We ran DFT-r2SCAN on the (311) surface of GaNb4Se8 (F-43m) and found that its surface energy σ is 0.47 J m-2.
When tetragonal Cd2CuGaTe4 (I-4, no. 82) is calculated with DFT-HSE06, the heat of formation is -0.50 eV atom⁻¹.
We ran DFT-PBEsol on Li2MgSiS4 (Pmn21) (temperature: 300) and found that its phonon thermal conductivity κph in the best heat-conducting direction at 300 K (Boltzmann transport, PBEsol functional) is 8.61 W/m·K, its average lattice thermal conductivity of the isotopically pure crystal at 300 K (BTE, PBEsol) is 7.39 W/m·K, its four-phonon scattering fraction for heat-carrying phonons at 300 K (BTE, PBEsol) is 13.6 %, its thermal-conductivity-weighted median phonon mean free path Λ50 at 300 K (Boltzmann transport, PBEsol) is 68.4 nm, its a-axis lattice thermal conductivity at 300 K (BTE, PBEsol) is 8.60 W/m·K and its lattice thermal conductivity along the b axis at 300 K from the Boltzmann transport equation with PBEsol is 4.63 W/m·K.
We ran r2SCAN+rVV10 on La2PtO4 (Cmce) and found that its bulk elastic modulus is 146 GPa.